DFT results

A Ga atom (bonded to 5 O; to 4 O without the defect; 2.25 Å from the defect) at interstitial H (charge -1; as a hydroxyl; nearest metals Ga at 2.2 Å, Zn at 2.4 Å, Ga at 2.4 Å, In at 2.9 Å and Ga at 3.0 Å) in InGaZnO4 in the amorphous state was studied in r²SCAN (remark: such values missed their lab check; a learned potential made the glass; metals trap two of the electrons, and in HSE06 such forms are almost never as stable as charge +1; includes a lasting rearrangement of the glass), where its ⁷¹Ga quadrupole coupling constant (C_Q) equals 17.2 MHz and its quadrupole asymmetry parameter η equals 0.56.